Within r2SCAN+rVV10, ZrRuP2 (Cmc21) is found to have a net magnetization of 0.00 Bohr magnetons per atom. inverse spinel Mg2TiO4 (Imma) was studied in DFT-r2SCAN, where its net magnetization equals 0.00 Bohr magnetons per atom. TiRu3B2 (P-62m) was studied in DFT-r2SCAN (remark: the magnetic order is undecided), where its net magnetization equals 0.04 Bohr magnetons per atom. Within DFT-r2SCAN, VWN3 (P3m1) is found to have a net magnetization of 0.00 Bohr magnetons per atom.